When a pair made of titanium substituting for aluminum and oxygen substituting for nitrogen (Ti_Al–O_N) in wurtzite AlN [P6₃mc] (charge +1, spin 1/2, about Cs symmetry, nucleus: Al with 4 N at 1.87 to 1.90 Å, 3.16 Å from the atom with the most spin, mean of 2 alike) is calculated with DD-PBE0 on HSE06 geometries, the ²⁷Al C_Q is -2.19 MHz and the ∫(ρ↑ − ρ↓) dV over the atom's Voronoi cell is 0.004 electrons.